First-principles data

[DFT-r2SCAN] Y3Ni in Pnma: net spin moment = 0.18 μB/atom
[DFT-PBE] Rb2C6H in R-3m: net spin moment = 0.00 μB/atom
[DFT-PBE] Cs2Pt3Te2Se2 in Fmm2: net spin moment = 0.00 μB/atom
[r²SCAN+rVV10] Cs2KSb in F-43m: net spin moment = 0.00 μB/atom
[r²SCAN+rVV10] SrCu2 in P6/mmm: net spin moment = 0.00 μB/atom
[DFT-PBEsol] ThCo2Be2 in I4/mmm: net spin moment = 0.00 μB/atom
[r²SCAN+rVV10] BiPdTe in P3m1: net spin moment = 0.00 μB/atom
[DFT-r2SCAN] Lu5Pt3 in P63/mcm: net spin moment = 0.00 μB/atom